First-principles data

crystal  symmetry  method  volume per atom [Å^3/atom]
YRuAl  #189  HSEsol  18
Sc$_{2}$HfSnC  #123  PET-OMAD-S (machine-learned potential)  18